[transition-state theory on rev-vdW-DF2//r2SCAN+rVV10] a-SiO₂ with an OH site density of 4.1 sites/nm², reaction O-H* + GeH4 → O-GeH3* + H2, 1.45 nm² cell, gas at 10 Pa (remark: this method missed its lab check on sticking probabilities; one patch of a glass that a learned potential made; the adsorbed and transition states count from slightly different forms of the surface; the slab has a lower form): Ea(from adsorbed state, 250 °C) in the Arrhenius rate law = 1.53 eV, base-10 logarithm of the unimolecular rate constant from the adsorbed state in s⁻¹ at 250 °C = -3.5